Simulation summary

Within rev-vdW-DF2, the band of the Zr-O stretch of OH bonded to Zr (mixed with the bend of OH bonded to Zr; 2 modes per cell) at the reacting site before the step Zr-O-H* + HfCl4 → Zr-O-HfCl3* + HCl (earlier: ZrCl4 binds at O-H and loses Cl as HCl, then H2O replaces the grafted group's Cl with OH, releasing HCl (three times)) on α-cristobalite SiO₂(101) surface with 4.9 single silanol groups per nm² (1.6 nm² cell) is found to have an average length of the stretching bonds of 2.043 Å.